the transition state of the gas-phase protolysis Nb(N(CH3)2)5 + CH3CH(CH3)OH → Nb(CH3CH(CH3)O)(N(CH3)2)4 + HN(CH3)2 (singlet-state reaction) was studied in ωB97X-D3(BJ), where its Nb-N distance (breaking bond) equals 2.24 Å, its Nb-N Mayer bond order (breaking bond) equals 0.55, its H-O distance (breaking bond) equals 1.09 Å, its H-O Mayer bond order (breaking bond) equals 0.63, its Nb-O distance (forming bond) equals 2.29 Å and its Nb-O Mayer bond order (forming bond) equals 0.42.

Within ωB97X-D3(BJ), the homogeneous gas-phase ligand exchange Nb(N(CH$_{3}$)$_{2}$)5 + SiH$_{2}$Cl$_{2}$ → Nb(N(CH$_{3}$)$_{2}$)4Cl + SiH$_{2}$ClN(CH$_{3}$)$_{2}$ is found to have a Nb-N distance (reacting bond in the first reactant) of 2.03 Å, a Nb-N Mayer bond order (reacting bond in the first reactant) of 0.93, a Hirshfeld charge on the Nb in the first reactant of 0.85 e, a Si-Cl distance (reacting bond in the second reactant) of 2.04 Å, a Si-Cl Mayer bond order (reacting bond in the second reactant) of 1.18 and a Hirshfeld charge on the Si in the second reactant of 0.35 e.